Formula; Space group; Case; Theory; Result
Sc2GeO5; C2/c, #15; (001) face, terminated by GeO over Sc, from the bulk band edges; HSE; EA 1.1 eV
magnesium gallium tin nitride MgGa2SnN4; I-42m, #121; (110) face, terminated by MgSnN2 over Ga2N2, from the bulk band edges; HSE; ionization potential 5.6 eV
1T-chromium ditelluride; P-3m1, #164; -; r2SCAN+rVV10; minimum Cr–Te interatomic distance 2.70 Å
hafnium zirconium oxide HfZrO; P2_1/c, #14; (010) face, terminated by half a plane of O over HfZr; r²SCAN; vacuum work function 3.8 eV